Simulation summary

cubic Au₇Pb (Fm3̄m, no. 225) by DFT (LDA) => softest optical mode frequency at q = 0 (negative if unstable) 40.78 cm⁻¹